In5GaAs6 [P31m] was studied in GGA-PBEsol, where its formation energy equals -0.20 eV/atom.
Within PBE+U, Gd3Ru2IrGa8 [Immm] is found to have a formation energy of -0.55 eV/atom.
Within GGA-PBE, PbGeO2 [P4/nmm] (remark: doubtful: it includes the strain energy of another functional's geometry) is found to have a formation energy of -1.03 eV/atom.
BaPbPI [Pmm2] was studied in revTPSS (remark: doubtful: it includes the strain energy of another functional's geometry), where its formation energy equals -0.64 eV/atom.
Within MS2, Ba2BiTaO6 [P4/mmm] (remark: doubtful: it includes the strain energy of another functional's geometry) is found to have a formation energy of -2.54 eV/atom.
Within LDA, CaLi9Co2 [P6/mmm] (remark: doubtful: it includes the strain energy of another functional's geometry) is found to have a formation energy of 0.25 eV/atom.
Within LDA, BaGeO3 [P6_3/mmc] (remark: doubtful: it includes the strain energy of another functional's geometry) is found to have a formation energy of -2.51 eV/atom.
Mn2Co5Ni [P4/mmm] was studied in GGA-PBEsol (remark: doubtful), where its formation energy equals 0.03 eV/atom.
Within GGA-PBE, WZr3Si4 [Pm] is found to have a formation energy of -0.66 eV/atom.
Within LDA, GeAs2CSe5 [P3m1] (remark: doubtful: it includes the strain energy of another functional's geometry) is found to have a formation energy of 0.41 eV/atom.
Within LAK, Zn3SiO5 [R3m] (remark: doubtful: it includes the strain energy of another functional's geometry) is found to have a formation energy of -2.03 eV/atom.
Pd3Ag3Sn2 [Pmm2] was studied in r²SCAN (remark: doubtful: it includes the strain energy of another functional's geometry), where its formation energy equals -0.22 eV/atom.
Within GGA-PBE, Cu2CdTiTe4 [I-42m] is found to have a formation energy of -0.30 eV/atom.
Within GGA-PBEsol, AgCu2Sn [F-43m] is found to have a formation energy of 0.11 eV/atom.
Within GGA-PBEsol, KAgI2 [P-3m1] is found to have a formation energy of -0.93 eV/atom.
Within PET-OMat-S+D3(BJ) (machine-learned potential), PbZnNCl [P3m1] is found to have a formation energy of -0.29 eV/atom.